When a neutral Si vacancy (VSi) in Pt1 Si1 Ti1 (space group #186) (vs. pure elements, 36 atoms/cell) is calculated with r2SCAN+SOC, the energy of formation is 2.93 eV.
We ran LDA on a neutral K vacancy (site 1 of 2) in K2YSbS4 (space group P2/m) (32-atom cell, from the pure elements) (remark: doubtful: it includes the strain energy of another functional's geometry) and found that its energy of formation is 3.00 eV.
When a neutral Sn-on-Ga antisite (5-fold site) in Sr2Rh4Ga3Sn (space group P-4m2) (30-atom cell, from the pure elements) is calculated with HSE06 (remark: doubtful: it includes the strain energy of another functional's geometry), the energy of formation is 0.08 eV.
We ran PET-OMAD-S (machine-learned potential) on a neutral Au-on-In antisite (AuIn) (site 1 of 2) in Au1 In3 Zr4 (space group #123) (vs. pure elements, 32 atoms/cell) and found that its energy of formation is -0.28 eV.